Crystal  Case  Method  Remark  Result
gallium(III) nitride (GaN)  As_N-Vac_N complex, total spin moment of 1 μB in the 0 charge state and 0 μB in the -1 charge state  r2SCAN  such energies were too low in their lab check  vertical optical ionization energy, electron to the conduction band, initial charge state -1 0.77 eV; vertical photoluminescence energy for hole capture at charge -1 1.59 eV
Ir deposition on the (100) face of Ir via thermal ALD half-cycles of Ir(acac)3 and B₂H₆  doses: 10 Pa for 2 s then 100 Pa for 10 s, with 5 s purges, acac: acetylacetonate  a mean-field microkinetic model on rev-vdW-DF2 (worse than guessing on published processes)  this model missed its lab check; the model has no sink for the precursor's carbon, so any that stays limits growth; saturation is unsure, as dense layers rebuild the surface; no growth of Ir, with solid B favoured; that may be false, as this functional puts deposition too far uphill  net Ir GPC at 200 °C 0.00 atoms/nm²; net Ir GPC at 300 °C 0.00 atoms/nm²; net Ir GPC at 400 °C 0.00 atoms/nm²
an extra Ti atom in amorphous Ti38B25N37  relaxed from the largest voids, mean over sites  PBEsol on r2SCAN geometries  not checked against measurements; a learned potential made the glass; the glass settled further at some sites  dissolution energy relative to bulk Ti -2.07 eV
amorphous InGaZnO4  O atom (bonded to 3 In; 3.89 Å from the defect) at an O vacancy (charge +2; the missing O was bonded to 1 In, 1 Ga and 2 Zn; nearest metals Zn at 2.2 Å, Zn at 2.4 Å, Ga at 2.5 Å, In at 2.6 Å and Ga at 3.5 Å)  HSE06 on r2SCAN geometries  such values missed their lab check; a learned potential made the glass  ¹⁷O quadrupole coupling constant (C_Q) 4.51 MHz
amorphous-phase Ga₂O₃  O atom (neighbours Ga at 1.84 Å (which has 4 O), Ga at 1.89 Å (4 O), Ga at 1.93 Å (4 O)), quenched sample no. 7, free of defects, convolved with a 1 eV broadening function, energies calibrated on the observed peak of ZnO  r2SCAN with half a core hole  such values missed their lab check; a learned potential made the glass  O K-edge absorption onset at a cross section of 0.25 Mb 533.03 eV; absorption-weighted mean photon energy ⟨E⟩ at the O K edge from 528 to 548 eV 539.40 eV; O K-edge XAS peak position (1st of 3 peaks) 534.6 eV; energy of the 2nd of 3 peaks in the O K-edge XANES 538.5 eV; O K-edge XAS peak energy E_peak (3rd of 3) 543.8 eV
the second transition state in the aqueous cleavage of the Ge-Si bond of GeH2(OH)-SiH3 (a cluster model of SiGe) by OH⁻ with N(CH3)4⁺  3 further explicit waters, etchant at 1 mol/L, its parts already together, associative path; at this point: Ge-Si breaks  B3LYP-D4/C-PCM  -  Ge-Si bond distance (bond to the leaving group) 3.352 Å; absolute value of the imaginary frequency 66 cm^-1
α-cristobalite SiO₂(101) surface with 4.9 single silanol groups per nm²  band of the Si-O stretch of OH bonded to Si (mixed with the bend of OH bonded to Si; motion of the slab's own bonds; the lower in wavenumber of 2 such; one mode per cell) at the reacting site before the step O-MoOCl3* + H → O-MoOCl2* + HCl (earlier: MoOCl4 binds at O-H and loses Cl as HCl), 1.6 nm² surface cell  rev-vdW-DF2  -  mean length of the bonds involved in the stretch 1.645 Å
hydroxylated m-HfO₂(1̄11) termination (per nm²: 2.3 terminal OH, 2.3 μ-OH, 2.3 H₂O)  surface Hf atom (bonded to 6 O, and to C of the adsorbate; 2.0 Å below the adsorbate-free surface's top heavy atom) beside intact adsorbed hexafluoroacetylacetone (enol), surface coverage 0.76 nm⁻²  HSE06 ΔSCF on r2SCAN+rVV10 geometries  its lab check passed, but had no case like this; its calibration, in a metal, may not carry over; at best metastable, as a reacted form is lower; a bond of the surface opens; less sure for a transition metal in a compound  Hf 4f7/2 BE (vs. E_vac of the adsorbate-free surface, one-point calibration to experiment) 20.94 eV